Compound, Space group, System, Method, Remark, Result
MgZn2-type Os2Lu, -, cell and coordinates from the r²SCAN meta-GGA, HSE06 + Boltzmann transport with a constant relaxation time, the same calculation in r2SCAN missed its lab check on Hall coefficients for a constant mean free path; a component's sign depends on the scattering that is assumed; so anisotropic that a polycrystal's value can lie far from the mean, "normal Hall coefficient at 295 K (low field along a, negative for n-type conduction) 1.17 ×10⁻¹⁰ m³/C; RH (ordinary, B → 0, B ∥ c, T = 295 K, negative if electron-like) -0.683 ×10⁻¹⁰ m³/C; low-field ordinary Hall constant at 295 K, averaged over field directions (positive if hole-like) 0.551 ×10⁻¹⁰ m³/C"
alpha-Al2O3, "R-3c, no. 167", "silicon on the aluminum site neighboring an aluminum monovacancy, charge +1, spin 3/2, about C3 symmetry, nucleus: Al with 6 O at 1.82 to 2.00 Å, 1.93 Å from the atom with the most spin, mean of 3 alike", HSE, the ground state is unsure, ²⁷Al nuclear quadrupole coupling constant (NQCC) 3.53 MHz; quadrupole asymmetry parameter 0.62; Voronoi spin population of the atom -0.007 electrons; PAW-sphere s spin population of the atom -0.003 electrons; net p-electron spin within the atom's projector augmented-wave sphere -0.004 electrons; d-orbital spin population in the atom's PAW sphere -0.001 electrons
gaseous TaMe3, -, name: trimethyltantalum, ωB97M-V without VV10//ωB97X-D3(BJ), a ground state's spin is unsure; spin-contaminated, dipole moment 0.01 D
the gas-phase dissociative electron attachment e⁻ + InCl2(Me-amd) → InCl2 + Me-amd⁻, -, "Me-amd: N,N'-dimethylacetamidinato", r2SCAN-D4//ωB97X-D3(BJ), not checked against measurements, "Eth (thermochemical, 0 K) 1.69 eV"